Calculated properties

lead(II) molybdate (PbMoO4) (I41/amd, tetragonal) by DFT (r2SCAN) -> elastic tensor component C13 50.19 GPa, elastic tensor component C33 145.3 GPa, elastic tensor component C44 15.69 GPa, ν_VRH 0.385, polycrystalline longitudinal sound velocity 3.973 km/s, polycrystalline shear wave velocity 1.721 km/s [observed: PbMoO4 (I41/a): Poisson's ratio 0.35, longitudinal speed of sound 3630 m/s, transverse speed of sound 1.876 km/s (298 K, Hill average from single-crystal elastic constants, ultrasonic pulse)]
PbSbAsO6 (P312), on the lattice of BaSbAsO6 by DFT (r2SCAN) -> elastic tensor component C13 30.23 GPa, elastic tensor component C33 103.7 GPa, elastic tensor component C44 23.02 GPa, ν_VRH 0.293, polycrystalline longitudinal sound velocity 4.736 km/s, polycrystalline shear wave velocity 2.562 km/s